DFT results

ZnCdBeTe$_3$(11$\bar{2}$0) surface (P3m1), 8.5 Å slab by DFT-PBEsol => surface energy 0.26 J/m²
AgSbS$_2$(001) surface (P2/c), 16.2 Å slab by DFT-r2SCAN => surface energy 0.21 J/m²
Ir$_8$V(100) surface (I4/mmm), 8.1 Å slab by DFT-r2SCAN => surface energy 3.21 J/m²
Zr2PtSi2 (P4/mbm), (100) surface, 6.3 Å film by PET-OMat-S (machine-learned potential) => surface energy 1.83 J/m²
Zn$_4$CdS$_2$Se$_3$(11$\bar{2}$0) surface (R3m), 6.0 Å slab by DFT-r2SCAN => surface energy 0.46 J/m²
Zr$_2$Hf(001) surface (Cmcm), 10.1 Å slab by DFT-r2SCAN => surface energy 1.81 J/m²
CdMg$_2$Se$_3$(010) surface (Cc), 6.3 Å slab by N12-SX (remark: doubtful: it includes the strain energy of another functional's geometry) => surface energy 0.42 J/m²
Mg$_6$S$_5$Se(010) surface (C2/m), 5.5 Å slab by DFT-r2SCAN => surface energy 1.22 J/m²
GaPt$_3$Sc$_4$(11$\bar{2}$0) surface (R$\bar{3}$m), 6.9 Å slab by DFT-r2SCAN => surface energy 1.26 J/m²
AlZnAuSc(110) surface (F$\bar{4}$3m), 11.4 Å slab by r2SCAN+D3(BJ)-ATM+SOC => surface energy 1.32 J/m²
Pt$_8$Co(110) surface (I4/mmm), 5.8 Å slab by DFT-r2SCAN => surface energy 1.97 J/m²
NbTaTi$_2$N$_4$(100) surface (I4/mmm), 6.5 Å slab by DFT-HSE06 (remark: doubtful: it includes the strain energy of another functional's geometry) => surface energy 1.40 J/m²
Al$_6$Ni$_3$Co$_2$Ru(100) surface (P2/m), 18.1 Å slab by DFT-HSE06 (remark: doubtful: it includes the strain energy of another functional's geometry) => surface energy 1.96 J/m²
HfPbO$_3$(110) surface (C2/m), 3.7 Å slab by DFT-r2SCAN => surface energy 0.50 J/m²
Ag2SnTe3 (Fdd2), (010) surface, 20.3 Å film by DFT-r2SCAN (remark: doubtful: it includes the strain energy of another functional's geometry) => surface energy 0.30 J/m²
double perovskite NiMnLa$_2$O$_6$(010) surface (P2$_1$/c), 10.8 Å slab by DFT-PBEsol => surface energy 1.32 J/m²